| Compound | Symmetry | Method | Result |
|---|---|---|---|
| tetragonal NiRuAl$_{2}$ | P4/mmm, #123 | phonons alone in PBEsol, at 300 K | mean free path of electrons at 300 K 41.6 nm |
| trigonal Ca$_{2}$PtInGaAs$_{3}$ | P3m1, #156 | phonons alone in PBEsol, at 300 K | mean free path of electrons at 300 K 2.4 nm |
| trigonal MgZr$_{2}$H$_{6}$ | P-3m1, #164 | phonons alone in PBEsol, at 300 K | mean free path of electrons at 300 K 11.2 nm |
| rhombohedral Ca$_{2}$N | R-3m, #166 | phonons alone in PBEsol, at 300 K | mean free path of electrons at 300 K 29.5 nm |
| γ-MgAgSb | - | phonons alone in r2SCAN, at 300 K | mean free path of electrons at 300 K 17.2 nm |
| trigonal Zr$_{3}$C$_{2}$N | P-3m1, #164 | phonons alone in PBEsol, at 300 K | mean free path of electrons at 300 K 14.0 nm |
| rhombohedral LiTi$_{6}$C$_{5}$O$_{2}$ | R-3m, #166 | phonons alone in PBEsol, at 300 K | mean free path of electrons at 300 K 11.2 nm |
| rhombohedral CrB$_{2}$ | R-3m, #166 | phonons alone in PBEsol, at 300 K | mean free path of electrons at 300 K 9.6 nm |
| orthorhombic MoRu$_{6}$Al$_{5}$ | Immm, #71 | phonons alone in r2SCAN, at 300 K | mean free path of electrons at 300 K 13.7 nm; phonon-limited resistivity at 300 K 14.20 μΩ cm |
| orthorhombic TaWCN | Pmm2, #25 | phonons alone in r2SCAN, at 300 K | mean free path of electrons at 300 K 42.0 nm |
| Nb2C | P-3m1 | phonons alone in PBEsol, at 300 K | mean free path of electrons at 300 K 7.1 nm |
| MgZn2-type ScTc$_{2}$ | - | phonons alone in PBEsol, at 300 K | mean free path of electrons at 300 K 1.9 nm |
| tetragonal SiB$_{4}$As$_{3}$ | I-42m, #121 | phonons alone in PBEsol, at 300 K | mean free path of electrons at 300 K 14.6 nm |
| Pd2Ag3Zn | P4/mmm | phonons alone in PBEsol, at 300 K | mean free path of electrons at 300 K 48.1 nm |
| cubic Zr$_{2}$C | - | phonons alone in PBEsol, at 300 K | mean free path of electrons at 300 K 16.3 nm |